(311)-oriented cubic HfPt<sub>6</sub>O<sub>8</sub> surface (Fm-3m) by r²SCAN (remark: may be polar) → surface energy 1.47 J/m2
Heusler LiPd2Ga (Fm-3m), (221) surface by r²SCAN → surface energy 1.21 J/m2
MgGaAl2 (P4/mmm), (112) surface by r²SCAN+rVV10 → surface energy 0.86 J/m2
orthorhombic BeSiN2 (Pna21), (110) surface by r²SCAN → surface energy 2.44 J/m2
ScVCoB6 (Pbam), (231) surface, no spin by r²SCAN → surface energy 2.42 J/m2
(211)-oriented tetragonal Ag<sub>2</sub>CuGe<sub>2</sub>Si<sub>3</sub>P<sub>6</sub> surface (I-42m) by r²SCAN (remark: may be polar) → surface energy 1.03 J/m2
(10-13)-oriented trigonal SnHg<sub>2</sub> surface (P-3m1) by r²SCAN+rVV10 (remark: perhaps lowered by a distortion) → surface energy 0.48 J/m2
GeTe4 (I-42d), (112) surface by r²SCAN+rVV10 (remark: perhaps lowered by a distortion) → surface energy 0.35 J/m2
(110)-oriented chalcopyrite magnesium germanium phosphide surface by r²SCAN → surface energy 0.82 J/m2
(21-31)-oriented WC-type vanadium nitride surface by r²SCAN → surface energy 3.51 J/m2
(01-14)-oriented trigonal Al<sub>3</sub>Co<sub>2</sub>Mn<sub>5</sub>V<sub>2</sub> surface (P-3m1) by r²SCAN → surface energy 2.07 J/m2
Mo2Tc (P42/mmc), (100) surface by r²SCAN+rVV10 → surface energy 3.37 J/m2
(01-12)-oriented rhombohedral HfLuHO<sub>3</sub> surface (R3m) by r²SCAN → surface energy 0.94 J/m2
(100)-oriented tetragonal Sn<sub>5</sub>TiO<sub>12</sub> surface (P-42<sub>1</sub>m) by r²SCAN → surface energy 1.35 J/m2
(001)-oriented tetragonal NbZrMnK<sub>5</sub>O<sub>5</sub>F<sub>6</sub> surface (P-42<sub>1</sub>m) by r²SCAN+rVV10 → surface energy 0.30 J/m2
(001)-oriented tetragonal Ge<sub>3</sub>As<sub>4</sub> surface (I-42m) by r²SCAN → surface energy 0.46 J/m2
(110)-oriented monoclinic As<sub>2</sub>O<sub>2</sub>S surface (P2<sub>1</sub>/c) by r²SCAN+rVV10 → surface energy 0.17 J/m2
CuAl3O2N2 (P-3m1), (01-13) surface by r²SCAN+rVV10 → surface energy 1.76 J/m2
(114)-oriented monoclinic CuNiMoNb<sub>5</sub>B<sub>6</sub> surface (Cm), no spin by r²SCAN → surface energy 3.05 J/m2
(110)-oriented orthorhombic TaHfP<sub>2</sub> surface (Imm2) by r²SCAN → surface energy 1.93 J/m2
(20-3)-oriented monoclinic V<sub>8</sub>Ni<sub>2</sub>O<sub>15</sub> surface (C2/c) by r²SCAN → surface energy 1.41 J/m2
(102)-oriented tetragonal ordered Mg<sub>0.5</sub>Zn<sub>0.5</sub>O surface (P-4m2) by r²SCAN → surface energy 1.69 J/m2
(0001)-oriented trigonal yttrium oxyfluoride surface by r²SCAN → surface energy 0.52 J/m2
(101)-oriented monoclinic CuLi<sub>3</sub>O<sub>2</sub>F<sub>2</sub> surface (C2/m) by r²SCAN+rVV10 → surface energy 0.38 J/m2